Task: estimate the r2SCAN+rVV10 result for S-substituted amorphous Al₂O₃ (7.2 O/nm² replaced, initially bare surface) (1.11 nm² surface cell) (remark: a rebuilt layer, which a real surface needn't reach; from a provisional projection; one patch of a glass that a learned potential made).
Answer: mean S-Al ICOHP (added S bonded to 2 Al) -6.56 eV and mean S-Al bond order ICOBI (added S bonded to 2 Al) 0.92

Q: What does PBEsol give for the band of the Ge-Cl stretch of Cl bonded to Ge (8 modes per cell) on Ge(100)-(2×1), with one Cl on each dimer atom (1.3 nm² cell) (remark: not checked against measurements)?
A: The infrared intensity (per cell, field normal to the surface) is 57 km/mol.

Task: estimate the HISS result for fluorine on the oxygen site paired with the gallium vacancy in monoclinic gallium(III) oxide (mean bond lengths 1.84 Å to the 4 O neighbours of the Ga site and 1.91 Å to the 3 Ga neighbours of the O site, net magnetization 3 μB at charge +1 and 2 μB at charge 0, metastable configuration of charge +1) (remark: such values missed their lab check).
Answer: vertical emission energy if radiative (electron capture at charge +1) 2.64 eV

Q: What does G0W0@ωB97X-D3(BJ)//ωB97X-D3(BJ) give for gaseous Ga(acac)3 (name: tris(acetylacetonato)gallium)?
A: The binding energy of occupied level 1 (counted from the highest, with levels of like energy grouped) is 8.4 eV.

Task: estimate the RPBE-D3(0) on r2SCAN+rVV10 geometries result for one N atom on free-standing monolayer h-BN with a 21.8° tilt boundary of pentagons and heptagons, with B-B bonds (the relaxed defect's two sides differ, and one is called the upper, where it lands from below).
Answer: net spin moment 1 μB

Task: estimate the transition-state theory on ωB97M-V//r2SCAN+rVV10 result for the reaction O-H* + O-SnBr3* → (O)2SnBr2* + HBr (later ligand exchange; following O-H* + SnBr4 → O-SnBr3* + HBr; the grafted Sn is bonded to one O of the surface) on amorphous SiO2 with 4.1 OH per nm² (1.45 nm² cell) (remark: r2SCAN+rVV10 missed its lab check on barriers; one patch of a glass that a learned potential made).
Answer: log10 of the rate constant of crossing the barrier in s⁻¹ (100 °C) -4.1, log10 of the rate constant of crossing the barrier in s⁻¹ (200 °C) -0.7, log10 of the rate constant of crossing the barrier in s⁻¹ (300 °C) 1.6 and log10 of the rate constant of crossing the barrier in s⁻¹ (400 °C) 3.2

Task: estimate the LDA result for monoclinic ZrO₂, space group P21/c, with Sc on 3.12% and V on 3.12% of cation sites (zero stress, one Zr₃₀ScVO₆₄ special quasirandom structure (SQS)) (remark: not checked against measurements).
Answer: energy relative to the polar Pca21 phase -38.0 meV per formula unit

Q: What does PBEsol on HSE06 geometries give for germanium on the phosphorus site in indium(III) phosphide (charge 0, spin 1/2, about C1 symmetry, nucleus: In with 3 P at 2.56 to 2.58 Å and 1 Ge at 2.58 Å, 2.58 Å from the atom with the most spin) (remark: sensitive to the k-mesh; the isotropic part lacks core polarization)?
A: The isotropic ¹¹⁵In hyperfine coupling a is -42.0 MHz and the axial ¹¹⁵In hyperfine coupling b (A∥ = a + 2b) is 2.68 MHz.

Task: estimate the ωB97M-V/SMD//B3LYP-D4 result for aqueous Si-Ge scission with F⁻ as the etching species (SiH₂(GeH₃)-GeH₃ cluster for SiGe) (+1 explicit H2O, [etchant] = 1 M, associative route) (remark: this method missed its lab check; no saddle was found, so a constrained structure stands in for it; with so few waters the separated reactants lie too high, so the etchant seems too reactive).
Answer: electronic energy of the second transition state relative to the separated reactants (Si-Ge breaks) -8.0 kJ/mol and electronic energy of the third transition state relative to the separated reactants (Si-O forms) -6.2 kJ/mol

Q: What does r²SCAN give for an O atom (bonded to 3 Ga; 2.09 Å from the defect) at interstitial H (charge -1; as a hydroxyl; nearest metals Ga at 2.4 Å, In at 2.8 Å, Ga at 2.9 Å, Ga at 3.1 Å and Ga at 3.4 Å) in amorphous In-Ga-O with In:Ga = 1:2 (remark: not checked against measurements; a learned potential made the glass; metals trap two of the electrons, and in HSE06 such forms are almost never as stable as charge +1; without the cell's charged background, about 0.2 eV higher per unit of positive charge; with the core hole its sign may differ)?
A: The initial-state O 1s binding-energy shift (relative to its element's mean in the defect-free film) is 0.28 eV and the initial-state O 1s binding-energy shift (relative to the same atom without the defect) is 0.24 eV.

Task: estimate the r2SCAN+rVV10 result for the band of the symmetric Mo-F stretch of F bonded to Mo (one mode per cell) at the reacting site after the step MoF6 → MoF5* + F* on m-HfO₂(1̄11) surface without adsorbates (cell area 1.3 nm²) (remark: such values missed their lab check in r2SCAN+rVV10; other bonds also changed, which the equation doesn't show; the product may have lower forms).
Answer: harmonic wavenumber 702 cm-1

Task: estimate the ωB97M-V/C-PCM//B3LYP-D4 result for Ge–O scission by HF₂⁻(aq) in the Ge(OH)₃-OSiH₃ cluster representing the oxide of SiGe (6 additional explicit H₂O, etchant at 1 mol L⁻¹, associative reaction path) (remark: this method missed its lab check; the change with temperature is unreliable).
Answer: log10 of the Eyring rate per bond in s⁻¹ (80 °C, 1 mol/L of etchant) 6.4

Q: What does HSE06-D3//r2SCAN+rVV10 give for methanol on the bare NiO(100) surface (undissociated, 0.73 molecules/nm²) (remark: not checked against measurements; no Hubbard U)?
A: The adsorption energy (negative if bound) is -0.73 eV.

Task: estimate the r2SCAN+rVV10 result for a gallium(II) selenide(0001) slab (P6₃/mmc) (β-GaS-type structure, 16.1 Å slab, relaxed in the 1×1 cell, cut between atomic planes 3.31 Å apart, with Se outermost on both sides, for the Ga atom 1.16 Å below the outermost atom).
Answer: outward displacement from the bulk site 0.00 Å, lateral displacement from the bulk site 0.00 Å, Bader charge 0.74 e and shortest Ga-Ga distance 2.434 Å

Q: What does DD-RSH-CAM give for a potassium interstitial defect in zinc blende ZnS (remark: a lower state may be missing; this method missed its lab check on levels)?
A: The zero phonon line (hole capture at charge 0) is 3.63 eV, the relaxation energy (hole capture at charge 0) is 0.90 eV, the mean phonon energy (hole capture at charge 0) is 24 meV, the classical barrier to nonradiative capture (hole capture at charge 0) is 2.08 eV, the emission peak if radiative (hole capture at charge 0) is 2.73 eV and the emission width at 300 K (hole capture at charge 0) is 0.52 eV.

Q: What does harmonic transition-state theory on r2SCAN+rVV10//rev-vdW-DF2 give for the elementary step CHCHCHCC* + * → CCHCHCC* + H* on Ir(100) (remark: the same calculation in rev-vdW-DF2 missed its lab check on barriers)?
A: The log10 of the forward rate constant in s⁻¹ (200 °C) is 2.2, the log10 of the forward rate constant in s⁻¹ (300 °C) is 4.3, the log10 of the forward rate constant in s⁻¹ (400 °C) is 5.8 and the log10 of the backward rate constant in s⁻¹ (300 °C, per site at unit coverages) is 4.0.

Q: What does r2SCAN with half a core hole give for an O atom (neighbours Ga at 1.74 Å (which has 3 O), Zn at 1.95 Å (4 O), Zn at 2.00 Å (4 O); 3.03 Å from the defect) at an O vacancy (charge +2; the missing O was bonded to 1 In, 1 Ga and 1 Zn; nearest metals Zn at 2.2 Å, Ga at 2.5 Å, In at 2.7 Å, Ga at 3.2 Å and In at 3.4 Å) in a-InGaZnO₄ (cooling rate 3 K/ps) (convolved with a 1 eV broadening function, energies calibrated on the observed peak of ZnO) (remark: such values missed their lab check; a learned potential made the glass)?
A: The onset of the O K-edge absorption (where the cross-section reaches 0.25 Mb) is 531.54 eV, the centroid of the O K-edge absorption (over 528 to 548 eV) is 538.97 eV, the peak energy of the O K-edge absorption (1st of 4 peaks) is 533.0 eV, the peak energy of the O K-edge absorption (2nd of 4 peaks) is 534.8 eV, the peak energy of the O K-edge absorption (3rd of 4 peaks) is 537.4 eV and the peak energy of the O K-edge absorption (4th of 4 peaks) is 543.1 eV.

Task: estimate the transition-state theory on rev-vdW-DF2//r2SCAN+rVV10 result for the reaction O-H* + O-SnI3* → (O)2SnI2* + HI (later ligand exchange; following O-H* + SnI4 → O-SnI3* + HI; the grafted Sn is bonded to one O and one OH of the surface) on rutile SnO₂(110), hydroxylated with 4.7 terminal OH/nm² and 4.7 bridging OH/nm² (1.29 nm² surface cell) (remark: r2SCAN+rVV10 missed its lab check on barriers; a lower path may exist; sensitive to the slab's thickness; the products lie above the transition state; the saddle may be that of another motion).
Answer: log10 of the rate constant of crossing the barrier in s⁻¹ (100 °C) 0.2, log10 of the rate constant of crossing the barrier in s⁻¹ (200 °C) 3.0, log10 of the rate constant of crossing the barrier in s⁻¹ (300 °C) 4.8 and log10 of the rate constant of crossing the barrier in s⁻¹ (400 °C) 6.0

Task: estimate the HSE06 result for the gallium vacancy paired with a fluorine interstitial defect in gallium(III) nitride (spin-polarized, total moment 1 μB at charge state -1 and 0 μB at charge state -2) (remark: such values missed their lab check).
Answer: emission width at 0 K (electron capture at charge -1) 0.41 eV

Task: estimate the ωB97M-V with measured sublimation enthalpies and rev-vdW-DF2's formation energy of the solid result for the reaction Ni(acac)2(g) + 1/3 Si3H8(g) → NiSi(s) + 2 Hacac(g) + 1/3 H2(g) (Hacac: acetylacetone (enol), acac: acetylacetonate) (remark: this method missed its lab check).
Answer: reaction enthalpy at 298 K -1.90 eV

Q: What does ωB97M-V/SMD//B3LYP-D4 give for the third intermediate in the aqueous cleavage of the Ge-N bond of GeF3-NH2 (a cluster model of the oxidised surface of a nitride of Ge) by HF with H3O⁺ (3 further explicit waters, etchant at 1 mol/L, its parts already together, associative path; at this point: adduct)?
A: The Ge-N Wiberg bond order (bond to the leaving group) is 0.51, the intrinsic atomic orbital charge on the central Ge is 1.86 e, the intrinsic atomic orbital charge on the leaving N is -0.74 e and the Ge-O Wiberg bond order (new bond) is 0.41.

Q: What does r2SCAN+rVV10//rev-vdW-DF2 give for the surface reaction SiCl₄_ad → SiCl₃_ad + Cl_ad on Si-terminated TaSi₂(101̄2) in the presence of 17.7 coadsorbed Ta per nm² (surface cell area 1.53 nm²) (remark: the same calculation in rev-vdW-DF2 missed its lab check on clean surfaces' barriers; the surface itself rearranges; an adsorbed state may be short-lived; it may split as it lands; the layer has a lower arrangement that the search missed; the path may rise further; only an estimate, as no saddle converged; further bonds break past the saddle)?
A: The activation barrier from the adsorbed reactant is 0.11 eV.

Q: What does LAK ΔSCF on r2SCAN geometries give for an In atom (with a share of the trapped electrons; neighbours O at 2.16, 2.16, 2.26, 2.37 and 2.58 Å; nearest metal In at 2.86 Å; 3.84 Å from the defect) at interstitial H (charge -1; as a hydroxyl; nearest metals In at 2.4 Å, In at 2.5 Å, In at 2.7 Å, In at 2.9 Å and In at 2.9 Å) in amorphous In2O3 (remark: not checked against measurements; a learned potential made the glass; it may ionize in a larger cell; metals trap two of the electrons, and in HSE06 such forms are almost never as stable as charge +1; includes a lasting rearrangement of the glass; without the cell's charged background, about 0.2 eV higher per unit of positive charge)?
A: The core-level In 3d binding-energy shift (relative to its element's mean in the defect-free film) is -0.41 eV.

Task: estimate the r2SCAN ΔSCF on r2SCAN+rVV10 geometries result for a C atom (bonded to 3 H and C, and to Ti of the surface) of intact adsorbed SiH3(NiPr2) on bare C54-TiSi2(001) (coverage 0.64 per nm²) (remark: not checked against measurements; the thin slab distorts; the surface is metastable, as it has a lower form; a bond of the surface opens).
Answer: core-level C 1s binding-energy shift (relative to C bonded to 3 H and C in gaseous SiH3(NiPr2), after adding the adsorbate-free surface's work function) -1.47 eV, initial-state part of the C 1s shift (relative to C bonded to 3 H and C in gaseous SiH3(NiPr2), after adding the adsorbate-free surface's work function) 0.95 eV and final-state (screening) part of the C 1s shift (relative to C bonded to 3 H and C in gaseous SiH3(NiPr2), after adding the adsorbate-free surface's work function) -2.42 eV